DFT results

Formula & Symmetry & Case & Theory & Remark & Result \\
\hline
Hf3Mn2Pd & P4/mmm & (110) surface, 9.0 Å film & r²SCAN+rVV10 & - & N(E) within ~0.2 eV of EF 0.712 states/eV per atom; electron spin polarization in an energy window around EF -10.26 % \\
Cu2Sn3 & - & slab cut parallel to the (0001) plane, about 13 Å thick, with In for the outermost Sn & DFT-r2SCAN & doubtful & N(E) within ~0.2 eV of EF 0.391 states/eV per atom \\